Calculated properties

- BeHgGeSe4 (I-4): PBEsol lowest optical-branch frequency at the BZ center (negative for an imaginary mode) 51.70 cm⁻¹
- Sr2ScBiSn2O9 (Cmmm): MACE-MPA-0 (machine-learned potential) lowest optical-branch frequency at the BZ center (negative for an imaginary mode) -189.8 cm⁻¹
- NaNCO (R3m), at 8 GPa: CHGNet 0.3.0 (machine-learned potential) lowest optical-branch frequency at the BZ center (negative for an imaginary mode) 162.2 cm⁻¹
- FeCo3Ni3 (P63/m): r2SCAN lowest optical-branch frequency at the BZ center (negative for an imaginary mode) 161.8 cm⁻¹
- ScAgV2O7 (C2): PET-OMat-S (machine-learned potential) lowest optical-branch frequency at the BZ center (negative for an imaginary mode) 31.80 cm⁻¹
- Hf5In3 (Cmmm): PET-OMAD-S (machine-learned potential) lowest optical-branch frequency at the BZ center (negative for an imaginary mode) 65.24 cm⁻¹
- MgCu3 (Pmmn): PBEsol lowest optical-branch frequency at the BZ center (negative for an imaginary mode) 96.54 cm⁻¹, reflectivity at 589 nm 81.87 %, imaginary part of the refractive index at 589 nm 4.012, 193 nm refractive index 0.890, imaginary part of the refractive index at 193 nm 1.515
- Cs2PoBr6 (Fm-3m): PBEsol lowest optical-branch frequency at the BZ center (negative for an imaginary mode) 24.07 cm⁻¹, ε_∞ (isotropic average) 4.054, mean long-wavelength refractive index 2.013, optical anisotropy Δn (n_e − n_o) 0.000
- CGeSi3 (C2/m): MACE-MPA-0 (machine-learned potential) lowest optical-branch frequency at the BZ center (negative for an imaginary mode) 92.82 cm⁻¹
- Al2CS (P-4m2): PET-OMat-S (machine-learned potential) lowest optical-branch frequency at the BZ center (negative for an imaginary mode) 218.9 cm⁻¹
- ordered Cd0.875Zn0.125Se0.125Te0.875 (R3m): MACE-MPA-0 (machine-learned potential) lowest optical-branch frequency at the BZ center (negative for an imaginary mode) 14.04 cm⁻¹
- cubic BaZrO3 (Pm-3m), -1% biaxial strain in the (110) plane: PBEsol lowest optical-branch frequency at the BZ center (negative for an imaginary mode) 82.05 cm⁻¹, ε_∞ (isotropic average) 4.935, mean long-wavelength refractive index 2.221; vs experimental value: unstrained BaZrO3 (Pm-3m): electronic permittivity = 4
- LaAg2BiO2Se2 (P4mm): SevenNet-0 (machine-learned potential) lowest optical-branch frequency at the BZ center (negative for an imaginary mode) 15.20 cm⁻¹
- ordered PbCdS1.5Se0.5 (Pmm2): PBEsol lowest optical-branch frequency at the BZ center (negative for an imaginary mode) 13.05 cm⁻¹, optical absorption threshold at 10 per micron 2.073 eV, reflectivity at 589 nm 32.20 %, 589 nm refractive index 3.541, imaginary part of the refractive index at 589 nm 0.518, 193 nm refractive index 1.287
- CaRh3Ge2 (P6/mmm): PET-MAD-S 1.6 (machine-learned potential) lowest optical-branch frequency at the BZ center (negative for an imaginary mode) 81.87 cm⁻¹
- Ta5Mo (Cmmm): MACE-MPA-0 (machine-learned potential) lowest optical-branch frequency at the BZ center (negative for an imaginary mode) 85.83 cm⁻¹
- Hf5TeS3 (Cm): PET-MAD-S 1.6 (machine-learned potential) lowest optical-branch frequency at the BZ center (negative for an imaginary mode) 80.99 cm⁻¹
- Mg3SnPb2As3Sb3 (Cm): PBEsol lowest optical-branch frequency at the BZ center (negative for an imaginary mode) 33.28 cm⁻¹
- CoNi3 (P4/nmm): PBEsol lowest optical-branch frequency at the BZ center (negative for an imaginary mode) 91.70 cm⁻¹
- TiTa2Fe3 (P4/mmm): MACE-MPA-0 (machine-learned potential) lowest optical-branch frequency at the BZ center (negative for an imaginary mode) 78.76 cm⁻¹
- Mg2CrN3 (C2/c): SevenNet-l3i5 (machine-learned potential) lowest optical-branch frequency at the BZ center (negative for an imaginary mode) -162.4 cm⁻¹
- wurtzite HgTe (P63mc), on the lattice of CdTe: r2SCAN lowest optical-branch frequency at the BZ center (negative for an imaginary mode) 16.27 cm⁻¹
- Rb2TaBr6 (Fm-3m): SevenNet-l3i5 (machine-learned potential) lowest optical-branch frequency at the BZ center (negative for an imaginary mode) 15.70 cm⁻¹
- BeO (P42/mnm), +0.5% biaxial strain parallel to (001): Tersoff (force field) lowest optical-branch frequency at the BZ center (negative for an imaginary mode) 206.4 cm⁻¹